We ran r2SCAN with semicore states on a Ga atom (bonded to 5 O at 1.88 to 2.02 Å) (the higher in coupling of 2 such) in amorphous Ga-Zn oxide (Ga:Zn = 5:1) (defect-free, quenched sample 8) (remark: such values missed their lab check; a learned potential made the glass) and found that its ⁷¹Ga quadrupole coupling C_Q (eQV_zz/h) is 29.9 MHz.
We ran HSE06 on r2SCAN geometries on a Ga atom (bonded to 4 O; 3.25 Å from the defect) at interstitial H (charge -1; as H on metal; nearest metals Ga at 1.5 Å, Ga at 3.0 Å, Ga at 3.0 Å, Ga at 3.2 Å and Ga at 3.3 Å) in a-InGaO (In:Ga = 1:5) (remark: such values missed their lab check; a learned potential made the glass; usually not the lowest form at this charge) and found that its ⁷¹Ga quadrupole coupling C_Q (eQV_zz/h) is 13.3 MHz.